{"compound": "Ti5Si3", "space_group": "P63/mcm", "system": "interstitial S, under 1 bar each of H2S and H2, if no compound forms", "method": "r2SCAN meta-GGA", "remark": "not checked against measurements; beyond the dilute limit, so only a formal value", "log₁₀ solubility of S (S/host atomic ratio) at 100 °C": 36.1, "log₁₀ solubility of S (S/host atomic ratio) at 400 °C": 18.4, "log₁₀ solubility of S (S/host atomic ratio) at 800 °C": 10.3}
{"compound": "TaN (tantalum mononitride)", "space_group": "P-62m", "system": "S in an interstitial position (S_i), S takes a site of N and pushes that atom out, under 1 bar each of H2S and H2, if no compound forms", "method": "PBEsol on rescaled r²SCAN geometries", "remark": "not checked against measurements; the small cell strains the interstitial, raising its energy", "log₁₀ solubility of S (S/host atomic ratio) at 100 °C": -63.2, "log₁₀ solubility of S (S/host atomic ratio) at 400 °C": -36.2, "log₁₀ solubility of S (S/host atomic ratio) at 800 °C": -23.6}